Simulation summary

crystal	space group	system	method	electronic DOS in a window of about ±0.2 eV centered on the Fermi energy [states/eV per atom]
PtHgIn	No. 156	under biaxial strain of -3.6% in the (0001) plane, other dimensions fixed	WC	0.385